Simulation summary

Crystal	Theory	Remark	Distance to the nearest Co atom (at the easiest hop's saddle) [Å]	Height above the clean surface's outermost atom (at the easiest hop's saddle) [Å]	Bader charge (at the easiest hop's saddle) [e]	Magnitude of its Hirshfeld spin moment (at the easiest hop's saddle) [μB]
isolated Cu adatom on Co(0001) covered with 0.25 ML of I	RPBE	the added element's arrangement is assumed	2.42	-0.13	0.28	0.03